Calculated properties

## SrS₂ (space group I4/mcm)
HSE06 results
calculated minimum direct energy gap: 3.017 eV

## Sr2ScO3Cl (space group P4/nmm)
M06 results
calculated minimum direct energy gap: 6.452 eV

## anticotunnite Li₂O, +2.4% equibiaxial strain in (001)
PBE0 results
calculated minimum direct energy gap: 7.954 eV

## MgSn₂S₃ (space group Immm)
r²SCAN+rVV10 results
remark: doubtful: the gap is so narrow that the bands may be crossed or inverted
calculated minimum direct energy gap: 0.796 eV

## Na₂ZnSnCl₆ (space group R3), lattice parameters set to Na₂CdSnCl₆ values
LDA results
calculated minimum direct energy gap: 2.966 eV

## Zn₂AlBiO₆ (space group R3), -3% equibiaxial strain in (11-20)
MVS results
calculated minimum direct energy gap: 1.902 eV

## Si₂CN₄ (space group Aea2), +1.2% axial strain in the [100] direction
HISS results
calculated minimum direct energy gap: 6.655 eV
strain energy: 0.974 meV atom⁻¹
uniaxial stress (+ tensile, − compressive): 1.980 GPa

## Sr2ZnTe2F2 (space group P-4m2), +3.6% biaxial strain in the (100) plane, other dimensions held
DD-RSH-CAM results
calculated minimum direct energy gap: 2.777 eV

## Sr₂Ag₂HfSe₅ (space group C2/m)
PBEsol results
remark: doubtful: the gap is so narrow that the bands may be crossed or inverted
calculated minimum direct energy gap: 0.457 eV

## CsGaS₂-mC16
GW (G0W0@HSE06) results
calculated minimum direct energy gap: 5.288 eV

## Al₆PAs₅ (space group P-4m2), under an applied pressure of 2 GPa
M06-2X results
calculated minimum direct energy gap: 4.125 eV

## NaLaTe₂ (space group P-3m1)
HSE12 results
calculated minimum direct energy gap: 2.822 eV

## MgPb2SnTe4 (space group C2/m)
HISS+SOC results
calculated minimum direct energy gap: 0.549 eV

## Ag₄Zn₂Si₂Se₃S₅ (space group P1), +1.5% axial strain in the [100] direction
r²SCAN+SOC results
calculated minimum direct energy gap: 1.932 eV

## CsSnFBr₂ (space group P2₁/m), under an applied pressure of 6 GPa
r²SCAN+SOC results
calculated minimum direct energy gap: 3.244 eV

## LiPbSeI (space group R3m)
PBE0 results
calculated minimum direct energy gap: 3.095 eV